Calculated properties

According to r2SCAN, cubic CaF2 (calcium fluoride) in Fm-3m (cubic fluorite phase, [110] tensile loading, zero lateral and shear stresses) (remark: past the first instability in r2SCAN) has a true tensile stress (at 27.5% tensile strain) of 12.8 GPa, a true tensile stress (at 30% tensile strain) of 12.7 GPa and a true tensile stress (at 32.5% tensile strain) of 12.4 GPa.
At the HSE06 on r2SCAN geometries level, a Ga atom (neighbours O at 1.83, 1.85 and 1.93 Å; H at 1.57 Å; nearest metal Ga at 2.99 Å; 1.57 Å from the defect) at an O vacancy holding two H (charge 0; as two H on metals; the missing O was bonded to 2 Ga and 1 Zn; nearest metals Zn at 1.7 Å, Ga at 2.0 Å, Ga at 2.7 Å, Zn at 2.8 Å and Zn at 3.5 Å) in underdense amorphous InGaZnO4 of density 5.24 g/cm³ (remark: such values missed their lab check; a learned potential made the glass; includes a lasting rearrangement of the glass; the sign means little, as η is near 1) shows a quadrupole coupling C_Q of ⁷¹Ga of 17.7 MHz and a field-gradient asymmetry η of 0.90.
At the r2SCAN on HSE06 geometries level, Ga on N's site in wurtzite GaN in P63mc (charge -1, spin 1/2, about Cs symmetry, nucleus: N with 4 Ga at 1.92 to 1.96 Å, 3.28 Å from the atom with the most spin, mean of 4 alike) (remark: in a test radical the isotropic part was over 25% off the all-electron value) shows an isotropic ¹⁴N hyperfine coupling a of 18.0 MHz and an axial ¹⁴N hyperfine coupling b (A∥ = a + 2b) of 2.71 MHz.
According to DD-RSH-CAM, a P dopant on a Ge site in tetragonal ordered Ge0.25Si0.75 in P-4m2 (ordered alloy) (remark: a further charge may be stable; this method missed its lab check) has a highest stable charge of 1 e and a lowest stable charge of 0.00 e.
According to HISS, oxygen interstitial (O_i) in a-In-Ga-Zn-O with In:Ga:Zn = 2:1:3 (at a site where it rests at charge 0 as a peroxide ion, with O bonded to Ga at 1.91 Å, In at 2.38 Å, and O bonded to Zn at 2.01 Å, Zn at 2.02 Å, Zn at 2.15 Å, Fermi level at the conduction band minimum, against ½O2) (remark: a learned potential made the glass; not checked against measurements, and a related check on crystals missed; a single hole may be bound too weakly; one site in one model; includes a lasting rearrangement of the glass) has a formation energy (charge -1) of 0.43 eV.
According to B2GP-PLYP-D3(BJ)//ωB97X-D3(BJ), the gas-phase dissociation CuMe2 → CuMe + CH3 (remark: not checked against measurements; the double hybrid and the other functionals disagree) has a bond dissociation energy at 0 K of 0.41 eV.
According to RPBE on rescaled r2SCAN geometries, C trapped at a vacancy of Pt in PtAl2 in Fm-3m (C next to 8 Al, including the vacancy's formation, C taken from diamond, removed Pt referred to the pure element) (remark: not checked against measurements) has a solution energy (without zero-point energy) of 3.72 eV.
According to r2SCAN+rVV10//rev-vdW-DF2, the reaction CH3CH(CH)NC(CH3)NCH(CH)CH3* + O* → CH3CH(C)NC(CH3)NCH(CH)CH3* + OH* on Co(0001) (remark: the same calculation in rev-vdW-DF2 missed its lab check; its magnetic state may differ from rev-vdW-DF2's) has an activation barrier from the separately adsorbed reactants of 1.63 eV.